First-principles data

- Zr2Sc2InGa (P-6m2): LDA enthalpy of mixing ΔH_mix from the P-6m2 end members Sc4InGa and Zr4InGa 88.84 meV/atom